{"compound": "O vacancy in amorphous Ga–Zn–O with a cation ratio Ga:Zn of 1:1", "system": "realization no. 3 of the 162-atom cell", "method": "HISS + transition-state theory with r²SCAN prefactors", "remark": "a learned potential made the glass; not checked against measurements", "log₁₀(D / cm² s⁻¹) at 100 °C for EF = E_CBM, including trapping at q = 0": -37.3, "log₁₀(D / cm² s⁻¹) at 200 °C for EF = E_CBM, including trapping at q = 0": -29.2, "log₁₀(D / cm² s⁻¹) at 300 °C for EF = E_CBM, including trapping at q = 0": -24.0, "log₁₀(D / cm² s⁻¹) at 400 °C for EF = E_CBM, including trapping at q = 0": -20.4}
{"compound": "interstitial H in amorphous InGaZnO4", "system": "168-atom sample no. 7", "method": "HSE06 + transition-state theory with r²SCAN prefactors", "remark": "a learned potential made the glass; the activation energy is too high, to judge by measurements", "log10 of the defect diffusion coefficient in cm²/s for charge state +1 at 100 °C": -17.7, "log10 of the defect diffusion coefficient in cm²/s for charge state +1 at 200 °C": -14.3, "log10 of the defect diffusion coefficient in cm²/s for charge state +1 at 300 °C": -12.1, "log10 of the defect diffusion coefficient in cm²/s for charge state +1 at 400 °C": -10.5}
{"compound": "V_O in amorphous In-Ga-Zn-O (In:Ga:Zn = 2:1:2 at. ratio)", "system": "realization no. 5 of the 161-atom cell", "method": "HSE06 + transition-state theory with r²SCAN prefactors", "remark": "a learned potential made the glass; not checked against measurements; corrected for the glass's own relaxation", "log₁₀(D / cm² s⁻¹) at 100 °C for EF = E_CBM, including trapping at q = 0": -21.8, "log₁₀(D / cm² s⁻¹) at 200 °C for EF = E_CBM, including trapping at q = 0": -17.8, "log₁₀(D / cm² s⁻¹) at 300 °C for EF = E_CBM, including trapping at q = 0": -15.3, "log₁₀(D / cm² s⁻¹) at 400 °C for EF = E_CBM, including trapping at q = 0": -13.5}
{"compound": "an O vacancy in amorphous In-Zn oxide (In:Zn = 1:1)", "system": "162-atom sample no. 2", "method": "HSE06 + transition-state theory with r²SCAN prefactors", "remark": "a learned potential made the glass; not checked against measurements", "log₁₀(D / cm² s⁻¹) at 100 °C for EF = E_CBM, including trapping at q = 0": -20.3, "log₁₀(D / cm² s⁻¹) at 200 °C for EF = E_CBM, including trapping at q = 0": -16.6, "log₁₀(D / cm² s⁻¹) at 300 °C for EF = E_CBM, including trapping at q = 0": -14.2, "log₁₀(D / cm² s⁻¹) at 400 °C for EF = E_CBM, including trapping at q = 0": -12.4}
{"compound": "interstitial H in amorphous In-Ga-Zn oxide (In:Ga:Zn = 1:3:6)", "system": "154-atom sample no. 6", "method": "HSE06 + transition-state theory with r²SCAN prefactors", "remark": "a learned potential made the glass; the activation energy is too high, to judge by measurements", "log₁₀(D / cm² s⁻¹) at 100 °C for EF = E_CBM, including trapping at q = -1": -14.1, "log₁₀(D / cm² s⁻¹) at 200 °C for EF = E_CBM, including trapping at q = -1": -11.4, "log₁₀(D / cm² s⁻¹) at 300 °C for EF = E_CBM, including trapping at q = -1": -9.7, "log₁₀(D / cm² s⁻¹) at 400 °C for EF = E_CBM, including trapping at q = -1": -8.5}
{"compound": "O vacancy in amorphous In–Ga–O with a cation ratio In:Ga of 1:5", "system": "realization no. 1 of the 180-atom cell", "method": "r²SCAN + transition-state theory", "remark": "a learned potential made the glass; not checked against measurements", "log₁₀(D / cm² s⁻¹) at 100 °C for EF = E_CBM, including trapping at q = 0": -22.7, "log₁₀(D / cm² s⁻¹) at 200 °C for EF = E_CBM, including trapping at q = 0": -18.2, "log₁₀(D / cm² s⁻¹) at 300 °C for EF = E_CBM, including trapping at q = 0": -15.3, "log₁₀(D / cm² s⁻¹) at 400 °C for EF = E_CBM, including trapping at q = 0": -13.3}
{"compound": "interstitial H in amorphous In-Zn oxide (In:Zn = 1:3)", "system": "153-atom sample no. 5", "method": "r²SCAN + transition-state theory", "remark": "a learned potential made the glass; the activation energy is too high, to judge by measurements", "log10 of the defect diffusion coefficient in cm²/s for charge state +1 at 100 °C": -19.4, "log10 of the defect diffusion coefficient in cm²/s for charge state +1 at 200 °C": -15.7, "log10 of the defect diffusion coefficient in cm²/s for charge state +1 at 300 °C": -13.3, "log10 of the defect diffusion coefficient in cm²/s for charge state +1 at 400 °C": -11.6}
{"compound": "O vacancy in amorphous Ga–Zn–O with a cation ratio Ga:Zn of 2:1", "system": "mean over samples", "method": "r²SCAN + transition-state theory", "remark": "a learned potential made the glass; not checked against measurements", "log10 of the defect diffusion coefficient in cm²/s for charge state +2 at 100 °C": -21.8, "log10 of the defect diffusion coefficient in cm²/s for charge state +2 at 200 °C": -17.5, "log10 of the defect diffusion coefficient in cm²/s for charge state +2 at 300 °C": -14.7, "log10 of the defect diffusion coefficient in cm²/s for charge state +2 at 400 °C": -12.8}